Simulation summary

According to PBE0-D3(BJ)//ωB97X-D3(BJ), gaseous ZrCl4(NCMe) (name: (acetonitrile)tetrachlorozirconium) (remark: not checked against measurements) has an anion vertical detachment energy (after anion rearrangement) of 3.42 eV. At the r2SCAN-D4//ωB97X-D3(BJ) level, gaseous IrCp(vtms)(CO) (name: carbonyl(cyclopentadienyl)(vinyltrimethylsilane)iridium) (remark: not checked against measurements; the ion is at best metastable) shows a vertical detachment energy of the anion of 1.53 eV. At the CCSD(T)//ωB97X-D3(BJ) level, gaseous RhCp(PH3) (name: (cyclopentadienyl)(phosphine)rhodium) (remark: not checked against measurements) shows a vertical detachment energy of the anion of 1.35 eV.